Simulation summary

At the WC level, the (110) facet of tetragonal TiTaRu₂ intermetallic (P4/mmm) (4.3 Å film) (remark: doubtful: it includes the strain energy of another functional's geometry) shows a surface energy σ of 2.56 J/m².